Task: estimate the r2SCAN result for In5RuZr (No. 123).
Answer: elastic stiffness C11 160 GPa, elastic stiffness C12 51.2 GPa, elastic stiffness C13 74.5 GPa, elastic stiffness C33 147 GPa, elastic stiffness C44 44.1 GPa and elastic stiffness C66 35.3 GPa

Q: What does r2SCAN give for Al13Pd2 (No. 2)?
A: The elastic stiffness C44 is 48.4 GPa, the elastic stiffness C55 is 50.0 GPa, the elastic stiffness C66 is 51.1 GPa, the elastic stiffness C14 is -1.4 GPa, the elastic stiffness C15 is -0.7 GPa and the elastic stiffness C16 is -14.1 GPa.

Task: estimate the r2SCAN result for Pt8Pd2Ru (No. 12).
Answer: elastic stiffness C44 102 GPa, elastic stiffness C55 58.2 GPa, elastic stiffness C66 99.1 GPa, elastic stiffness C15 -13.7 GPa, elastic stiffness C25 -2.7 GPa and elastic stiffness C35 11.8 GPa

Task: estimate the r2SCAN result for PdMgCa (No. 62).
Answer: elastic stiffness C44 33.4 GPa, elastic stiffness C55 20.3 GPa and elastic stiffness C66 27.4 GPa